Computed values

When the oxygen vacancy in wurtzite BeO (charge +2, atom: Be with 3 O at 1.54 to 1.55 Å, 2.1 Å from the defect) is calculated with PBEsol ΔSCF on r2SCAN geometries (remark: such values missed their lab check, which had only other elements), the Be 1s core-level shift relative to the perfect crystal is 1.81 eV.